Simulation summary

HSE06 with PBE spin-orbit shift and PBE potential alignment run on cation-first CdSe-on-GaInAs₂ heterojunction at a strain of +2.5% (remark: positive if it keeps its carrier in the second material) finished: valence-band lineup = 1.20 eV, conduction band edge discontinuity at the interface = -0.100 eV
DFT-r2SCAN run on orthorhombic Gd₂Mo₃O₁₂ (remark: the magnetic order is undecided) finished: maximum atomic magnetic moment μ_max = 6.86 μB, saturation magnetization = 0.00 T, lowest energy among non-FM spin configurations, referenced to FM = 0.0 meV per magnetic atom
DFT-r2SCAN run on La2IrSi3 [P6/mmm], (20-21) surface finished: E_vac − E_F = 3.56 eV
DFT-r2SCAN run on Rb₃VO₄ [P2₁/m] finished: atomic volume = 20.3 Å^3/atom
r²SCAN run on Ge, doped with 10^20.45 cm⁻³ Ga, grown at 600 °C with 10^−4 bar of hydrogen, annealed at 600 °C finished: log₁₀ of the hole density in cm⁻³ = 20.45, acceptor transition level relative to the VBM = 0.00847 eV
DFT-r2SCAN run on PrBS₃ [Pna2₁], (100) face (remark: 4f levels left out) finished: ionization potential = 5.75 eV
HSE (33% exact exchange) defect energies in mass action run on GaAs containing 10^17.65 Zn atoms/cm³, grown at 800 °C and anion richness 1 (0 = anion-poor, 1 = anion-rich) (remark: in holes, at the solubility limit) finished: common logarithm of the doping limit per cubic centimetre = 19.31
r²SCAN+rVV10 run on vacancy-ordered double perovskite K2PdCl6 [Fm-3m] finished: magnetic moment = 0.00 μB/atom